DFT results

According to PBEsol on HSE06 geometries, an As-on-N substitution in GaN (charge +1, spin 1/2, about C1 symmetry, nucleus: Ga with 3 N at 1.92 to 1.93 Å and 1 As at 2.28 Å, 2.28 Å from the atom with the most spin) has a ⁶⁹Ga quadrupole coupling constant of 12.7 MHz and a N↑ − N↓ in the atom's Voronoi cell of 0.006 electrons.